{"compound": "otherwise H-terminated Si(111)", "system": "band of the bend of SiH bonded to three Si (4 modes per cell) at the reacting site before the step SiH2Cl2(g) → SiHCl2* + H* (at two neighbouring top atoms (bare Si and bare Si)), 1.2 nm² cell", "method": "rev-vdW-DF2", "remark": "not checked against measurements", "I_IR per cell (E ⊥ surface) [km/mol]": 0.0}
{"compound": "4H-SiC", "system": "Si-site Mg, in its lowest form at each charge", "method": "DD-r²SCAN", "remark": "not checked against measurements", "ε(0/−) − E_v [eV]": 0.91, "d(E_T − E_V)/dp, 0/-1 level [meV/GPa]": 2, "linear pressure coefficient of E_CBM − ε(0/-1) [meV/GPa]": 1}